Computed values

Formula & Symmetry & Case & Method & Nearest-neighbor distance averaged over all atoms [angstrom] & Slab thickness d between the centres of the outermost atoms [angstrom] & Shortest interatomic distance d_min [angstrom] \\
\hline
Ag (001) surface & - & 6.2 Å thin film & PBE & 2.903 & 4.062 & 2.903 \\
RuSe2 (100) surface & Pnnm, #58 & 7.4 Å thin film & PBE & 2.411 & 6.894 & 2.362 \\